Formula & Space group & Functional & Atomic volume [Å³ per atom] \\
\hline
Na$_2$AuP & Cmcm, #63 & r²SCAN & 21.3 \\
MgBeSn$_2$P$_4$ & I$\bar{4}$, #82 & r²SCAN+rVV10 & 22.1 \\